Al$_{5}$Zn$_{2}$ [C2/m, No. 12], +1.5% (001) biaxial strain by DFT-PBE → average volume per atom 16.5 Å^3/atom
VCoSi [P-62m] by PET-OMat-S (machine-learned potential) → second-order elastic constant C$_{44}$ 130.3 GPa, Poisson's ratio ν$_{H}$ in the Hill approximation 0.282, longitudinal sound velocity v$_{l}$ (polycrystalline) 7.187 km/s, v$_{t}$ (polycrystal) 3.963 km/s, θ$_{D}$^el 572.6 K
AlInN$_{3}$Y [P2$_{1}$, No. 4], [100]–[010] shear strain: +2.4% by DFT-PBEsol → mean nearest-neighbour (NN) spacing 1.997 Å, shortest N–neighbor distance in the first coordination shell 1.880 Å, maximum distance from N to its first-shell neighbors 1.922 Å
HfO$_{6}$SnSr$_{2}$ [I4/m, No. 87], uniaxially strained by +1% along [110] by DFT (LDA) → lattice constant c 8.138 Å, calculated density 7.238 g/cm^3, mean nearest-neighbour (NN) spacing 2.144 Å, shortest O–neighbor distance in the first coordination shell 2.032 Å, maximum distance from O to its first-shell neighbors 2.060 Å, average transverse strain -0.204 %
rutile-type ZrO2 [P42/mnm], -2.4% biaxial strain in the (100) plane by DFT-PBE → lowest zone-center optical phonon frequency (negative if imaginary) 121.0 cm-1, average electronic part of the relative permittivity 5.058, n$_{avg}$ (long-wavelength limit, mean over directions) 2.249; vs expt.: unstrained ZrO2 (phase not stated): electronic permittivity = 4.8 (from refractive index squared), refractive index = 2.2 (average index)
GaSe, isolated sheet by DFT-r2SCAN → ionization energy 6.04 eV
wurtzite CdTe [P63mc] by DFT-PBEsol → G$_{H}$ 13.75 GPa, Young's modulus E in the Hill approximation 37.08 GPa, second-order elastic constant C$_{11}$ 60.09 GPa, second-order elastic constant C$_{12}$ 33.76 GPa, second-order elastic constant C$_{13}$ 27.62 GPa; vs expt.: CdTe (F-43m): shear modulus = 14.2 GPa, Young's modulus = 38.4 GPa
BiGe$_{2}$S$_{8}$Sb$_{3}$ [R3m, No. 160] by PET-OMAD-S (machine-learned potential) (remark: doubtful: it includes the strain energy of another functional's geometry) → heat of formation -0.25 eV/atom
VSn2S6 [P-3m1], at 1 GPa by DFT (LDA) → net magnetization 0.12 μ_B/atom
AlC$_{6}$Ta$_{8}$Ti [P$\bar{6}$m2, No. 187], uniaxial ε_[11$\bar{2}$0] = -3%, ε$_{⊥}$ = 0 by DFT-PBE (remark: doubtful: the cells may differ in a second way, such as a distortion that only some of them made, so their differences needn't come from the stated change) → net magnetization 0.04 μ_B/atom
Ge$_{3}$NiPd$_{2}$Ti$_{3}$ [Amm2, No. 38] by DFT-PBE → electronic density of states near the Fermi level (within about 0.2 eV) 0.561 states/eV per atom
AgAl [P$\bar{6}$m2, No. 187] by DFT-PBE → heat of formation -0.05 eV/atom